First-principles data

## MoVN2 (#164)
r2SCAN results
lowest Γ-point phonon frequency excluding acoustic modes (imaginary reported as negative): 223.1 cm⁻¹

## Hf2TiS3Se3, sheet
PBE results
mean NN distance: 2.524 angstrom
thickness d from the bottommost to the topmost atom: 2.998 angstrom
cell parameter a: 6.307 angstrom
⟨d⟩ from the Hf site to its 6 NNs: 2.612 angstrom